Within HSE12, the (010) surface of Mg2Zn3Al2 in C2/m (10.2 Å film) (remark: doubtful: it includes the strain energy of another functional's geometry) is found to have a surface energy γ of 1.0 J/m2.
Within HSEsol, the (100) surface of MgZn4Se5 in I-4 (13.5 Å film) is found to have a calculated E_gap of 2.0 eV.